Computed values

[r2SCAN meta-GGA] Sr8Zn2Ga (C2/m): second-order elastic constant C46 = 2.6 GPa
[r2SCAN meta-GGA] Na5AgGe2S7 (C2/c): second-order elastic constant C44 = 15.3 GPa, second-order elastic constant C55 = 16.8 GPa, second-order elastic constant C66 = 15.5 GPa, second-order elastic constant C15 = -6.3 GPa, second-order elastic constant C25 = -2.1 GPa, second-order elastic constant C35 = 3.8 GPa